crystal & space group & system & theory & remark & result \\
\hline
Ge$_3$Si$_5$Sn$_2$ & R3m, No. 160 & at 2 gigapascals & PET-OMat-S (machine-learned potential) & without LO-TO splitting & highest phonon wavenumber at q = 0 (without LO–TO splitting) 482 cm⁻¹ \\
CsAlTe2 & Ama2 & - & r2SCAN & - & ΔE$_f$ -0.99 eV/atom \\
AlGa$_2$NSb$_2$ & Imm2, No. 44 & - & LDA & without LO-TO splitting & highest phonon wavenumber at q = 0 (without LO–TO splitting) 543 cm⁻¹ \\
Ba$_2$O$_6$PbSn & Fm$\bar{3}$m, No. 225 & - & rev-vdW-DF2 & - & isotropic shear modulus μ (Hill approximation) 80.70 GPa; E$_{VRH}$ 198.8 GPa; ω$_{max}$(Γ) of the simulation cell 714.2 cm⁻¹; Poisson's ratio (Voigt–Reuss–Hill average) 0.232; isotropic aggregate V$_P$ 5.520 km/s; polycrystalline shear wave velocity 3.261 km/s \\